Within HSE06-D3(BJ)//r2SCAN+rVV10, the reaction O-SiH2I* + H → O-SiH2* + HI (ligand's removal by a hydrogen atom; following O-H* + SiH2I2 → O-SiH2I* + HI; the grafted Si is bonded to one O of the surface) on α-cristobalite SiO2(101) surface with 4.9 single silanol groups/nm² (calculated in a cell of 1.63 square nanometers) (remark: not checked against measurements; no saddle was found) is found to have an activation barrier (from the adsorbed state) of 0.43 eV and an overall barrier (largest rise from any state to a later one, desorption included) of 0.46 eV.
Within rev-vdW-DF2//r2SCAN+rVV10, the etch step (*Si)2SnF2 + HF(g) → (*Si)SnF3 + *SiH (HF breaking the Sn-Si back bond; once the site has reacted with 1 F2; Sn in place of the reacting Si atom) on Si(100)-(2×1), with one F on each dimer atom (1.18 nm² cell) (remark: r2SCAN+rVV10 missed its lab check on barriers) is found to have an activation barrier (from the adsorbed state) of 1.52 eV, a transition-state energy (relative to the separated reactants) of 1.15 eV and a reverse barrier of 1.26 eV.